Relaxed structures from a DFT study of these cases:
- a Ga dangling bond (backed by three N) with added S near the interface of Si3N4 on the polar faces of GaN
- a Ga dangling bond (backed by three N) near the interface of Si3N4 on the polar faces of GaN

They can include metastable forms and reference structures, such as a clean host or a free molecule. Learned potentials proposed many of the starting structures, and made any amorphous part.

A periodic cell (Ga75H20N146SSi50, charge +1), relaxed in HSE06:
292
Lattice="11.4786 0 0 -0.4415 11.4701 0 -0.2932 -0.2245 23.9293" pbc="T T T"
H 7.238 10.302 0.022
N 10.162 1.234 0.446
N 0.024 6.636 0.548
N 9.183 4.409 0.689
N 6.996 1.969 0.813
N 3.84 2.715 0.848
N 0.757 3.57 0.847
N 6.129 4.985 0.767
N 2.167 8.857 0.829
N 10.537 9.637 0.783
N 4.303 11.096 0.773
N 1.687 0.434 0.856
N 3.054 5.775 0.877
N 8.306 7.356 0.927
N 5.265 8.079 0.893
N 7.417 10.404 1.008
Ga 8.74 2.503 1.252
Ga 9.232 10.972 1.312
Ga 6.532 0.273 1.445
Ga 0.405 1.681 1.361
Ga 5.693 3.175 1.409
Ga 10.948 4.879 1.422
Ga 4.749 6.263 1.415
Ga 1.781 7.03 1.362
Ga 10.132 7.844 1.352
Ga 0.841 10.182 1.382
Ga 3.375 0.902 1.456
Ga 2.581 4.086 1.47
Ga 7.844 5.564 1.459
Ga 3.918 9.34 1.482
Ga 7 8.614 1.553
N 0.359 1.739 3.337
N 8.803 2.503 3.266
N 10.969 4.83 3.341
N 1.693 7.083 3.346
N 10.11 7.842 3.311
N 9.226 10.935 3.291
N 6.539 0.192 3.398
N 3.479 0.944 3.405
N 5.658 3.259 3.368
N 2.572 3.998 3.41
N 7.879 5.544 3.377
N 4.818 6.31 3.381
N 3.914 9.36 3.403
N 0.818 10.119 3.355
N 7.009 8.606 3.456
Ga 7.02 1.995 3.943
Ga 1.684 0.446 3.973
Ga 10.095 1.234 3.982
Ga 3.906 2.732 4.02
Ga 0.805 3.507 3.993
Ga 9.215 4.264 3.98
Ga 6.107 5.027 4.014
Ga 3.027 5.803 3.974
Ga -0.048 6.597 4.013
Ga 8.357 7.328 4.009
Ga 5.235 8.075 4.039
Ga 2.124 8.854 4.003
Ga 10.535 9.641 3.965
Ga 7.464 10.42 3.991
Ga 4.349 11.152 4.044
N 10.1 1.218 5.948
N 7.02 1.985 5.916
N 9.223 4.266 5.933
N 3.03 5.797 5.942
N 8.355 7.329 5.95
N 2.133 8.859 5.949
N 10.538 9.633 5.925
N 7.471 10.4 5.943
N 1.693 0.448 5.951
N 3.912 2.739 5.973
N 0.816 3.504 5.951
N 6.125 5.024 5.957
N -0.059 6.571 5.96
N 5.239 8.076 5.971
N 4.353 11.148 5.992
Ga 7.014 8.607 6.548
Ga 6.583 0.204 6.557
Ga 3.452 0.961 6.592
Ga 0.386 1.725 6.605
Ga 8.772 2.485 6.576
Ga 5.687 3.237 6.574
Ga 2.583 4.018 6.585
Ga 10.986 4.779 6.586
Ga 7.892 5.542 6.56
Ga 4.792 6.286 6.588
Ga 1.718 7.073 6.584
Ga 10.111 7.865 6.59
Ga 3.9 9.343 6.566
Ga 0.819 10.136 6.593
Ga 9.233 10.902 6.586
N 6.588 0.187 8.519
N 8.768 2.486 8.538
N 5.686 3.228 8.532
N 2.586 4.01 8.55
N 11.001 4.775 8.543
N 7.89 5.549 8.502
N 4.799 6.267 8.541
N 1.724 7.071 8.53
N 10.12 7.885 8.544
N 7.01 8.601 8.492
N 3.899 9.311 8.498
N 3.459 0.96 8.56
N 0.398 1.719 8.585
N 0.832 10.126 8.569
N 9.246 10.898 8.551
Ga 4.354 11.097 9.037
Ga 9.216 4.288 9.128
Ga -0.044 6.583 9.135
Ga 8.345 7.336 9.113
Ga 5.25 8.062 9.111
Ga 7.475 10.366 9.12
Ga 1.705 0.42 9.228
Ga 10.097 1.219 9.176
Ga 7.003 1.972 9.172
Ga 3.919 2.76 9.175
Ga 0.844 3.503 9.229
Ga 6.141 5.005 9.159
Ga 3.023 5.789 9.191
Ga 2.147 8.84 9.201
Ga 10.566 9.654 9.257
N 4.343 11.019 10.942
N 8.356 7.357 11.031
N 10.082 1.233 11.132
N 9.207 4.319 11.057
N 6.151 4.966 11.119
N 3.017 5.783 11.144
N -0.05 6.612 11.059
N 5.27 8.026 11.052
N 7.484 10.347 11.087
N 1.744 0.399 11.235
N 6.991 1.941 11.166
N 3.922 2.756 11.162
N 0.843 3.51 11.235
N 2.16 8.813 11.166
N 10.581 9.718 11.303
Ga 3.562 0.913 11.538
Ga 6.536 0.099 11.561
Ga 8.779 2.547 11.702
Ga 10.968 4.848 11.653
Ga 7.882 5.61 11.718
Ga 4.811 6.247 11.691
Ga 10.1 7.874 11.729
Ga 7.013 8.566 11.696
Ga 3.956 9.247 11.705
Ga 0.381 1.695 11.834
Ga 5.684 3.214 11.83
Ga 1.683 7.033 11.815
Ga 9.155 10.971 11.774
Ga 2.611 4.04 11.915
Ga 0.946 10.075 12.009
N 5.578 11.105 13.338
H 0.251 1.483 13.379
S 4.504 0.382 13.62
N 8.887 2.948 13.555
N 10.792 5.164 13.596
N 8.077 5.771 13.64
N 4.973 6.175 13.591
N 9.991 7.792 13.625
N 6.983 8.285 13.591
N 1.392 7.092 13.741
N 4.018 8.667 13.735
N 2.963 4.245 13.812
N 5.581 3.348 13.943
N 8.819 0.025 13.98
H -0.019 4.505 14.014
N 1.519 9.772 13.97
H 6.554 3.605 14.125
Si 9.14 4.562 14.081
H 4.167 9.598 14.13
Si 8.391 7.417 14.156
Si 5.481 7.66 14.195
Si -0.231 6.813 14.265
Si 4.541 4.757 14.364
H 0.469 2.611 14.478
Si 2.359 8.307 14.486
H 9.098 10.959 14.495
Si 6.731 11.206 14.618
Si 8.706 1.71 14.702
Si 5.266 1.796 15.046
N 7.017 1.409 15.152
N 0.58 3.33 15.196
Si 2.198 3.886 15.27
Si 0.902 10.592 15.266
N 1.548 0.803 15.545
N 9.192 4.314 15.749
N 10.676 10.643 15.674
N 3.596 2.619 15.82
N 10.029 1.819 15.88
N 5.687 7.665 15.908
N 8.459 7.888 15.858
N -0.409 6.771 16.014
N 6.506 10.212 15.963
N 4.637 4.876 16.107
Si 10.59 3.428 16.175
N 2.8 8.028 16.181
N 4.645 0.485 16.296
Si -0.145 0.798 16.256
Si 3.002 1.124 16.449
H 9.064 5.114 16.355
N 1.917 5.211 16.4
Si 7.023 8.625 16.438
Si 9.795 7.592 16.899
Si 4.373 7.917 16.919
N 1.301 10.036 16.912
Si 4.594 3.429 17.082
Si 5.26 10.839 17.078
H 6.582 2.245 17.201
Si 3.388 5.428 17.218
Si 0.454 5.724 17.159
Si -0.358 10.203 17.302
N 11.043 4.19 17.616
Si 2.504 9.144 17.627
N 4.242 9.52 17.603
N 5.796 2.498 17.795
H 6.804 6.06 17.845
N 10.31 8.917 17.94
N -0.165 0.324 17.995
N 2.386 1.489 17.965
N 9.395 6.433 18.086
N 4.033 6.701 18.125
N 6.88 0.151 18.235
N 3.466 4.023 18.203
N 7.083 8.796 18.156
H 1.631 0.876 18.254
N 0.601 6.73 18.582
H 8.694 2.145 18.8
Si 7.926 5.995 18.799
Si 7.388 10.372 18.914
Si 2.646 2.784 19
N 9.645 2.209 19.143
Si 10.049 3.889 19.066
Si 5.918 1.3 19.206
N 8.346 4.43 19.345
N 2.083 8.84 19.349
Si 10.364 0.687 19.441
Si 10.562 6.514 19.375
N 8.993 10.671 19.519
Si 10.118 9.297 19.645
Si 6.502 8.13 19.72
Si 4.267 6.284 19.847
Si 1.59 7.263 19.947
N 4.98 -0.061 19.952
N 1.306 3.059 20.035
N 3.862 2.287 20.076
N 10.922 4.982 20.082
N 5.418 4.901 20.184
N 7.497 6.862 20.246
N 2.555 5.864 20.289
N 9.893 7.775 20.316
N 4.897 7.925 20.281
N 6.644 9.749 20.331
N 6.417 2.486 20.419
N 2.135 0.333 20.513
Si 7.108 4.068 20.459
Si 1.111 4.681 20.65
N -0.026 9.896 20.599
Si 1.714 10.074 20.581
Si 3.769 0.733 20.795
Si 4.905 3.362 20.783
Si 4.785 9.739 20.81
Si 1.128 1.602 21.088
H -0.391 10.701 21.121
N 10.992 0.936 21.153
Si 8.69 7.374 21.473
H 0.143 8.222 21.503
N 0.685 7.361 21.555
N 3.142 9.901 21.663
Si 7.264 10.092 21.928
N 8.369 0.279 22.156
N 7.357 4.327 22.188
N 0.76 4.839 22.347
N 8.201 8.741 22.327
N 4.502 3.639 22.425
N 9.539 6.031 22.366
N 5.53 10.155 22.403
H 7.565 0.822 22.487
N 4.075 0.95 22.468
Si 9.803 1.259 22.518
N 10.117 3.035 22.53
N 1.672 2.303 22.566
H 5.466 6.122 22.57
Si -0.18 6.243 22.661
Si 8.966 4.402 22.848
Si 5.776 4.73 22.951
Si 4.053 10.84 22.955
Si 3.421 2.406 23.062
Si 0.371 3.356 23.059
H 1.929 8.63 23.738
H 10.17 9.392 23.695
H 7.965 7.285 23.847
H 5.011 7.903 23.805

A periodic cell (Ga75H20N146SSi50, net moment 1 μB), relaxed in HSE06:
292
Lattice="11.4786 0 0 -0.4415 11.4701 0 -0.2932 -0.2245 23.9293" pbc="T T T"
H 7.233 10.31 0.019
N 10.161 1.233 0.446
N 0.029 6.632 0.539
N 9.185 4.407 0.685
N 6.996 1.968 0.813
N 3.84 2.716 0.84
N 0.762 3.569 0.837
N 6.136 4.986 0.764
N 2.168 8.859 0.827
N 10.539 9.638 0.781
N 4.306 11.089 0.779
N 1.687 0.435 0.855
N 3.057 5.779 0.876
N 8.307 7.36 0.923
N 5.267 8.081 0.89
N 7.417 10.405 1.005
Ga 8.74 2.504 1.248
Ga 10.135 7.843 1.344
Ga 9.23 10.973 1.309
Ga 6.531 0.274 1.444
Ga 3.378 0.903 1.447
Ga 0.405 1.683 1.355
Ga 5.693 3.177 1.402
Ga 10.951 4.88 1.412
Ga 4.755 6.264 1.407
Ga 1.781 7.032 1.356
Ga 0.841 10.183 1.382
Ga 2.583 4.086 1.459
Ga 7.849 5.566 1.454
Ga 3.918 9.338 1.486
Ga 7 8.617 1.552
N 0.354 1.745 3.331
N 8.8 2.51 3.262
N 10.966 4.838 3.331
N 1.69 7.091 3.341
N 10.106 7.848 3.306
N 9.22 10.94 3.287
N 6.536 0.198 3.396
N 3.478 0.95 3.398
N 5.656 3.266 3.363
N 2.57 4.005 3.401
N 7.878 5.554 3.374
N 4.818 6.32 3.376
N 3.912 9.364 3.404
N 0.814 10.124 3.355
N 7.005 8.614 3.456
Ga 7.016 2 3.941
Ga 1.682 0.453 3.969
Ga 10.089 1.239 3.979
Ga 3.903 2.738 4.014
Ga 0.801 3.515 3.982
Ga 9.212 4.272 3.975
Ga 6.105 5.036 4.009
Ga 3.026 5.812 3.966
Ga -0.052 6.605 4.009
Ga 8.353 7.338 4.011
Ga 5.233 8.084 4.047
Ga 2.123 8.861 4.005
Ga 10.528 9.648 3.963
Ga 7.459 10.428 3.996
Ga 4.347 11.158 4.043
N 1.686 0.459 5.945
N 10.088 1.224 5.941
N 7.014 1.991 5.91
N 0.806 3.518 5.935
N 9.216 4.279 5.927
N 6.119 5.041 5.949
N 3.024 5.813 5.932
N 10.524 9.647 5.921
N 7.459 10.413 5.946
N 3.905 2.749 5.965
N -0.065 6.586 5.956
N 8.345 7.347 5.952
N 5.232 8.094 5.98
N 2.131 8.872 5.951
N 4.348 11.158 5.987
Ga 6.571 0.213 6.573
Ga 3.449 0.967 6.591
Ga 0.373 1.739 6.591
Ga 8.764 2.496 6.575
Ga 5.685 3.25 6.564
Ga 2.573 4.033 6.57
Ga 10.979 4.794 6.582
Ga 7.886 5.557 6.558
Ga 4.785 6.301 6.589
Ga 1.713 7.087 6.584
Ga 10.103 7.88 6.594
Ga 7.006 8.627 6.569
Ga 3.895 9.365 6.587
Ga 0.806 10.144 6.587
Ga 9.217 10.913 6.599
N 6.567 0.201 8.531
N 8.76 2.502 8.529
N 5.69 3.248 8.51
N 2.57 4.034 8.526
N 10.992 4.796 8.535
N 7.884 5.57 8.496
N 4.788 6.288 8.538
N 1.718 7.09 8.529
N 10.108 7.905 8.545
N 6.997 8.63 8.515
N 3.892 9.344 8.523
N 0.809 10.13 8.55
N 3.453 0.968 8.551
N 0.375 1.741 8.557
N 9.218 10.911 8.561
Ga 3.914 2.783 9.134
Ga 9.207 4.303 9.124
Ga -0.053 6.604 9.134
Ga 8.335 7.358 9.118
Ga 5.236 8.08 9.133
Ga 4.347 11.126 9.104
Ga 1.677 0.433 9.185
Ga 10.083 1.231 9.183
Ga 6.997 1.983 9.18
Ga 0.835 3.517 9.218
Ga 6.134 5.024 9.15
Ga 3.013 5.805 9.193
Ga 2.134 8.863 9.205
Ga 7.448 10.4 9.183
Ga 10.544 9.678 9.275
N 9.205 4.341 11.049
N 8.346 7.381 11.033
N 4.318 11.067 11.036
N 1.681 0.405 11.137
N 10.064 1.245 11.126
N 6.996 1.964 11.15
N 3.924 2.799 11.075
N 6.147 4.996 11.101
N 3.004 5.804 11.148
N -0.057 6.637 11.055
N 5.246 8.045 11.072
N 0.837 3.525 11.221
N 2.146 8.841 11.169
N 7.431 10.396 11.153
N 10.551 9.743 11.312
Ga 3.484 0.951 11.515
Ga 10.969 4.867 11.648
Ga 6.48 0.159 11.723
Ga 8.779 2.565 11.7
Ga 7.878 5.626 11.712
Ga 4.8 6.252 11.71
Ga 10.09 7.898 11.734
Ga 6.998 8.588 11.705
Ga 3.934 9.281 11.734
Ga 0.366 1.699 11.813
Ga 5.682 3.231 11.779
Ga 1.674 7.061 11.815
Ga 2.618 4.04 11.89
Ga 9.124 11.006 11.868
Ga 0.924 10.115 11.987
H 0.283 1.46 13.359
N 6.09 -0.025 13.55
N 8.967 2.947 13.551
N 10.808 5.199 13.582
N 8.087 5.766 13.628
N 4.971 6.112 13.616
N 9.99 7.81 13.63
N 6.974 8.263 13.592
S 3.441 1.321 13.68
N 1.402 7.141 13.741
N 4.048 8.697 13.737
N 3.001 4.168 13.807
N 9.011 0.001 13.945
N 5.657 3.208 13.863
H -0.01 4.532 14.009
N 1.537 9.836 13.975
H 6.623 3.46 14.086
Si 9.167 4.571 14.073
H 4.267 9.634 14.108
Si 8.394 7.407 14.153
Si 5.479 7.618 14.199
Si -0.22 6.837 14.266
Si 4.611 4.634 14.378
H 0.469 2.627 14.479
Si 2.377 8.36 14.487
H 9.303 10.974 14.496
Si 5.518 1.328 14.55
Si 6.936 11.192 14.637
Si 8.817 1.718 14.721
N 0.557 3.394 15.148
N 7.227 1.381 15.265
Si 2.182 3.882 15.309
Si 0.867 10.609 15.286
N 1.472 0.803 15.633
N 9.219 4.33 15.738
N 10.644 10.632 15.715
N 10.082 1.835 15.929
N 5.689 7.65 15.907
N 8.463 7.848 15.86
N 6.587 10.177 15.946
N 4.67 0.455 16.002
N 3.34 2.751 15.968
N -0.391 6.782 16.016
N 4.71 4.82 16.112
Si 10.617 3.453 16.17
N 2.809 8.049 16.171
Si -0.146 0.786 16.342
Si 3.011 1.165 16.356
H 9.057 5.114 16.354
N 1.953 5.252 16.4
Si 7.035 8.589 16.443
Si 9.8 7.574 16.903
Si 4.376 7.927 16.909
N 1.277 10.003 16.912
Si 4.545 3.344 17.039
Si 5.276 10.856 16.96
H 6.397 2.035 17.067
Si 3.443 5.39 17.216
Si 0.49 5.744 17.157
Si -0.369 10.178 17.327
N 11.071 4.202 17.615
Si 2.513 9.157 17.613
N 4.251 9.558 17.558
N 5.705 2.354 17.752
H 6.81 6.04 17.848
N -0.163 0.288 18.048
N 2.587 1.345 17.997
N 10.294 8.895 17.958
N 9.4 6.417 18.091
N 4.057 6.697 18.107
N 6.866 0.111 18.202
N 7.085 8.757 18.16
N 3.506 4.023 18.253
H 2.02 0.622 18.409
N 0.606 6.737 18.591
H 8.752 2.13 18.675
Si 7.931 5.981 18.801
Si 7.375 10.344 18.896
Si 2.674 2.738 18.973
N 9.651 2.196 19.142
Si 10.066 3.878 19.059
Si 5.925 1.267 19.172
N 8.358 4.416 19.344
N 2.106 8.839 19.347
Si 10.568 6.504 19.376
Si 10.356 0.668 19.456
N 8.974 10.652 19.535
Si 6.498 8.11 19.723
Si 10.108 9.283 19.658
Si 4.273 6.266 19.829
Si 1.602 7.259 19.945
N 4.983 -0.066 19.965
N 1.291 3.027 19.985
N 10.931 4.971 20.08
N 3.803 2.301 20.163
N 5.433 4.898 20.191
N 2.562 5.857 20.283
N 7.499 6.848 20.252
N 9.898 7.757 20.326
N 4.894 7.911 20.279
N 6.634 9.736 20.326
N 6.4 2.474 20.384
Si 7.114 4.041 20.445
N 2.14 0.309 20.532
Si 1.123 4.655 20.622
N -0.025 9.877 20.607
Si 1.721 10.054 20.591
Si 3.775 0.73 20.81
Si 4.902 3.361 20.776
Si 4.785 9.731 20.808
Si 1.132 1.595 21.068
H -0.382 10.689 21.123
N 10.992 0.924 21.16
Si 8.691 7.359 21.473
H 0.153 8.218 21.506
N 0.696 7.357 21.556
N 3.147 9.879 21.677
Si 7.266 10.081 21.918
N 8.371 0.27 22.159
N 7.368 4.3 22.18
N 0.77 4.827 22.329
N 8.203 8.731 22.325
N 4.525 3.633 22.431
N 9.545 6.019 22.366
N 5.535 10.141 22.407
H 7.566 0.812 22.488
N 4.079 0.933 22.485
Si 9.806 1.252 22.514
N 1.678 2.301 22.548
N 10.122 3.027 22.529
H 5.496 6.12 22.57
Si -0.17 6.231 22.645
Si 8.972 4.391 22.84
Si 5.793 4.723 22.944
Si 3.431 2.404 23.048
Si 0.378 3.349 23.045
Si 4.059 10.824 22.959
H 1.932 8.635 23.737
H 10.173 9.394 23.691
H 7.964 7.295 23.843
H 5.014 7.911 23.802

A periodic cell (Ga75H20N146SSi50, charge -1), relaxed in HSE06:
292
Lattice="11.4786 0 0 -0.4415 11.4701 0 -0.2932 -0.2245 23.9293" pbc="T T T"
H 7.238 10.306 0.018
N 10.162 1.233 0.446
N 0.03 6.63 0.538
N 9.185 4.405 0.684
N 6.997 1.968 0.809
N 3.84 2.717 0.833
N 0.763 3.569 0.832
N 6.137 4.986 0.759
N 2.168 8.859 0.823
N 10.539 9.637 0.778
N 4.306 11.09 0.775
N 1.687 0.434 0.851
N 3.058 5.78 0.871
N 8.308 7.359 0.922
N 5.268 8.081 0.886
N 7.418 10.404 1.004
Ga 8.742 2.503 1.248
Ga 10.136 7.841 1.344
Ga 9.232 10.973 1.309
Ga 6.531 0.273 1.441
Ga 3.378 0.904 1.442
Ga 0.406 1.684 1.354
Ga 5.693 3.177 1.397
Ga 10.952 4.878 1.409
Ga 4.756 6.264 1.404
Ga 1.782 7.031 1.354
Ga 0.842 10.183 1.38
Ga 2.584 4.087 1.455
Ga 7.849 5.564 1.452
Ga 3.919 9.339 1.482
Ga 7.002 8.616 1.551
N 0.356 1.745 3.328
N 8.802 2.51 3.26
N 10.968 4.838 3.329
N 1.692 7.091 3.338
N 10.109 7.848 3.304
N 9.223 10.94 3.285
N 6.538 0.197 3.391
N 3.479 0.95 3.393
N 5.658 3.266 3.356
N 2.572 4.006 3.396
N 7.88 5.553 3.371
N 4.819 6.32 3.372
N 3.913 9.364 3.399
N 0.816 10.123 3.351
N 7.007 8.614 3.453
Ga 7.017 2.001 3.94
Ga 1.684 0.453 3.97
Ga 10.092 1.239 3.981
Ga 3.905 2.739 4.012
Ga 0.803 3.515 3.983
Ga 9.214 4.272 3.977
Ga 6.106 5.035 4.009
Ga 3.027 5.812 3.967
Ga -0.049 6.604 4.011
Ga 8.355 7.337 4.012
Ga 5.234 8.084 4.046
Ga 2.124 8.86 4.005
Ga 10.531 9.648 3.965
Ga 7.46 10.428 3.996
Ga 4.348 11.158 4.041
N 1.688 0.458 5.94
N 10.091 1.225 5.938
N 7.016 1.993 5.905
N 0.809 3.519 5.932
N 9.219 4.279 5.925
N 6.121 5.041 5.946
N 3.027 5.814 5.929
N 8.348 7.347 5.949
N 2.133 8.871 5.946
N 10.527 9.646 5.918
N 7.463 10.413 5.942
N 3.908 2.751 5.958
N -0.062 6.586 5.955
N 5.235 8.094 5.975
N 4.351 11.158 5.98
Ga 6.574 0.215 6.573
Ga 3.452 0.969 6.592
Ga 0.377 1.74 6.597
Ga 8.766 2.497 6.58
Ga 5.686 3.25 6.568
Ga 2.576 4.033 6.576
Ga 10.983 4.793 6.588
Ga 7.889 5.557 6.562
Ga 4.788 6.302 6.594
Ga 1.717 7.087 6.591
Ga 10.106 7.88 6.6
Ga 7.008 8.627 6.572
Ga 3.897 9.365 6.588
Ga 0.81 10.143 6.592
Ga 9.222 10.913 6.602
N 6.574 0.203 8.522
N 3.455 0.971 8.54
N 8.762 2.503 8.528
N 5.69 3.247 8.507
N 2.574 4.034 8.522
N 10.997 4.795 8.537
N 7.887 5.571 8.494
N 4.792 6.29 8.536
N 1.722 7.09 8.53
N 10.112 7.905 8.545
N 7.001 8.631 8.512
N 3.894 9.343 8.517
N 0.813 10.128 8.548
N 0.38 1.743 8.556
N 9.224 10.912 8.557
Ga 9.211 4.304 9.13
Ga -0.049 6.604 9.142
Ga 8.338 7.359 9.124
Ga 5.238 8.084 9.141
Ga 4.35 11.129 9.101
Ga 1.684 0.433 9.194
Ga 10.088 1.233 9.19
Ga 6.996 1.984 9.189
Ga 3.914 2.782 9.151
Ga 0.844 3.517 9.234
Ga 6.134 5.022 9.158
Ga 3.018 5.801 9.205
Ga 2.138 8.864 9.217
Ga 7.454 10.402 9.184
Ga 10.55 9.681 9.285
N 8.348 7.382 11.036
N 4.329 11.067 11.011
N 1.68 0.4 11.131
N 10.067 1.248 11.125
N 3.922 2.798 11.076
N 9.208 4.343 11.051
N 6.149 4.995 11.098
N 3.011 5.798 11.147
N -0.052 6.636 11.059
N 5.25 8.054 11.074
N 7.444 10.396 11.143
N 6.995 1.964 11.152
N 0.845 3.524 11.229
N 2.151 8.84 11.176
N 10.553 9.742 11.312
Ga 3.49 0.948 11.557
Ga 6.482 0.151 11.72
Ga 8.777 2.565 11.703
Ga 10.975 4.863 11.655
Ga 7.874 5.626 11.715
Ga 4.804 6.257 11.715
Ga 10.095 7.898 11.739
Ga 7.003 8.596 11.71
Ga 3.939 9.3 11.745
Ga 0.378 1.695 11.821
Ga 5.668 3.227 11.802
Ga 1.686 7.051 11.824
Ga 2.631 4.028 11.945
Ga 9.129 11.011 11.879
Ga 0.931 10.117 12.006
H 0.264 1.449 13.361
N 6.125 -0.093 13.537
N 8.971 2.952 13.551
N 10.808 5.198 13.585
N 8.092 5.774 13.627
N 5.009 6.135 13.609
N 9.992 7.811 13.635
N 6.984 8.282 13.598
S 3.436 1.114 13.684
N 1.402 7.124 13.742
N 4.034 8.714 13.742
N 5.613 3.221 13.839
N 2.962 4.32 13.824
N 9.028 0.004 13.945
H -0.01 4.53 14.013
N 1.461 9.784 13.99
H 6.575 3.457 14.089
Si 9.165 4.574 14.073
H 4.238 9.658 14.106
Si 8.396 7.413 14.154
Si 5.481 7.641 14.196
Si -0.217 6.835 14.267
Si 4.579 4.663 14.361
Si 5.438 1.248 14.503
H 0.48 2.622 14.491
Si 2.358 8.354 14.489
H 9.322 10.987 14.5
Si 6.95 11.19 14.638
Si 8.799 1.724 14.72
N 7.207 1.376 15.238
N 0.56 3.395 15.153
Si 2.191 3.903 15.283
Si 0.85 10.608 15.289
N 1.447 0.803 15.638
N 9.22 4.336 15.738
N 10.627 10.631 15.734
N 10.067 1.84 15.937
N 3.341 2.757 15.941
N 5.689 7.662 15.908
N 8.465 7.847 15.866
N 4.679 0.437 16.032
N -0.391 6.783 16.022
N 6.607 10.184 15.963
N 4.707 4.832 16.106
Si 10.618 3.454 16.166
N 2.808 8.057 16.175
Si -0.16 0.788 16.347
Si 3.015 1.165 16.308
H 9.059 5.121 16.351
N 1.947 5.249 16.423
Si 7.038 8.593 16.446
Si 9.802 7.577 16.906
Si 4.375 7.927 16.91
N 1.272 10.008 16.922
H 6.378 2.017 17.039
Si 4.547 3.342 17.012
Si 5.282 10.856 16.966
Si 3.446 5.385 17.215
Si 0.49 5.743 17.161
Si -0.37 10.183 17.337
N 11.06 4.203 17.618
Si 2.517 9.165 17.609
N 4.259 9.552 17.576
N 5.715 2.363 17.74
H 6.804 6.046 17.853
N 2.597 1.345 17.97
N 10.296 8.895 17.969
N -0.169 0.292 18.06
N 9.397 6.424 18.097
N 4.058 6.695 18.109
N 6.878 0.114 18.211
N 3.521 4.017 18.25
N 7.091 8.755 18.167
H 2.022 0.623 18.37
N 0.599 6.736 18.599
H 8.76 2.125 18.651
Si 7.927 5.985 18.802
Si 2.676 2.732 18.95
Si 7.378 10.343 18.9
Si 10.06 3.877 19.056
Si 5.931 1.275 19.156
N 9.64 2.196 19.154
N 8.353 4.42 19.344
N 2.105 8.84 19.349
Si 10.563 6.503 19.38
Si 10.35 0.669 19.461
N 8.974 10.649 19.551
Si 6.496 8.11 19.723
Si 10.11 9.283 19.665
Si 4.27 6.268 19.823
Si 1.601 7.26 19.943
N 4.986 -0.061 19.964
N 1.289 3.026 19.972
N 10.924 4.969 20.084
N 3.787 2.307 20.166
N 5.431 4.904 20.196
N 2.559 5.856 20.283
N 7.497 6.849 20.257
N 9.898 7.757 20.336
N 4.892 7.912 20.283
N 6.633 9.735 20.329
N 6.39 2.478 20.38
Si 7.107 4.043 20.441
N 2.14 0.308 20.527
Si 1.121 4.652 20.612
N -0.024 9.875 20.619
Si 1.721 10.054 20.589
Si 3.774 0.735 20.802
Si 4.893 3.365 20.766
Si 4.785 9.736 20.802
Si 1.135 1.598 21.057
H -0.379 10.691 21.129
N 10.993 0.927 21.162
Si 8.687 7.36 21.475
H 0.156 8.219 21.513
N 0.697 7.357 21.562
N 3.147 9.879 21.677
Si 7.264 10.081 21.918
N 8.372 0.269 22.163
N 7.367 4.298 22.179
N 0.77 4.825 22.324
N 8.198 8.729 22.332
N 4.523 3.635 22.427
N 9.542 6.018 22.369
N 5.535 10.143 22.408
H 7.568 0.81 22.496
N 4.077 0.934 22.481
Si 9.808 1.252 22.512
N 1.677 2.301 22.542
N 10.12 3.027 22.53
H 5.499 6.122 22.568
Si -0.17 6.229 22.641
Si 8.971 4.39 22.838
Si 5.792 4.722 22.936
Si 3.429 2.405 23.04
Si 0.378 3.349 23.04
Si 4.057 10.825 22.953
H 1.932 8.634 23.733
H 10.172 9.392 23.689
H 7.966 7.297 23.843
H 5.015 7.913 23.798
